CaCu5-type YCo5, nickel-on-cobalt substitution (6-fold site), 10% Ni substitution by DFT-PBEsol -> average DOS within approximately ±0.4 eV of the Fermi level 1.437 states/eV per atom, spin polarisation in the vicinity of the Fermi level -63.70 %, net μ_spin per cell 12.41 μ_B, largest local magnetic moment (spin contribution) 1.448 μ_B
rhombohedral SrMg2Cu2Sn2 [R-3m], indium-on-magnesium substitution, 1 out of 8 by DFT-PBEsol -> average DOS within approximately ±0.4 eV of the Fermi level 0.268 states/eV per atom
tetragonal V2Pd [P4/nmm], neutral interstitial nitrogen, cell size N_atoms = 24 by DFT-r2SCAN -> average DOS within approximately ±0.4 eV of the Fermi level 0.787 states/eV per atom
beta-MoGe2 [I4/mmm], lead-on-molybdenum substitution, 20% Pb substitution by DFT-PBEsol -> average DOS within approximately ±0.4 eV of the Fermi level 0.443 states/eV per atom
Sr4Cu3Ga [Pmm2], neutral Sr vacancy (next to 7 Cu and 6 Sr), 32-atom cell by DFT-HSE06 -> average DOS within approximately ±0.4 eV of the Fermi level 0.556 states/eV per atom
A15 V3Pd [Pm-3n], Nb substituting for Pd, 1 in 8 by r²SCAN+SOC -> average DOS within approximately ±0.4 eV of the Fermi level 1.158 states/eV per atom
tetragonal Y2Sc3 [I4/mmm] by HSEsol -> average DOS within approximately ±0.4 eV of the Fermi level 1.393 states/eV per atom
Fe3CoPd4Mn4Ni4 [P2/m] by DFT-r2SCAN -> average DOS within approximately ±0.4 eV of the Fermi level 0.755 states/eV per atom, spin polarisation in the vicinity of the Fermi level -41.08 %, largest local magnetic moment (spin contribution) 3.507 μ_B
monoclinic Ti11Sb5 [C2] by DFT-HSE06 -> average DOS within approximately ±0.4 eV of the Fermi level 0.635 states/eV per atom
hexagonal TaSe2 [P-6m2], sulfur-on-selenium substitution (site 1 of 4), 1 out of 24 by SG4 -> average DOS within approximately ±0.4 eV of the Fermi level 0.663 states/eV per atom
cubic IrO2 [Pa-3] by HISS+SOC -> average DOS within approximately ±0.4 eV of the Fermi level 0.421 states/eV per atom
orthorhombic Au6InSn3 [Cmc21] by DFT (LDA) -> average DOS within approximately ±0.4 eV of the Fermi level 0.365 states/eV per atom
Zr3Nb2MoN6 [P-6m2], O substituting for N (site 2 of 3), 4.17% O by rev-vdW-DF2 -> average DOS within approximately ±0.4 eV of the Fermi level 0.431 states/eV per atom
rhombohedral Hf3Zr2Nb2N7 [R3m] by SG4 -> average DOS within approximately ±0.4 eV of the Fermi level 0.340 states/eV per atom
cubic BaSrZrTaO6 [F-43m] by AM05 -> average DOS within approximately ±0.4 eV of the Fermi level 0.188 states/eV per atom
Pt2NiAl3 [P-4m2], Fe substituting for Al (site 1 of 3), 1 in 12 by DFT-r2SCAN -> average DOS within approximately ±0.4 eV of the Fermi level 0.482 states/eV per atom, spin polarisation in the vicinity of the Fermi level -6.57 %, net μ_spin per cell 3.995 μ_B, largest local magnetic moment (spin contribution) 3.404 μ_B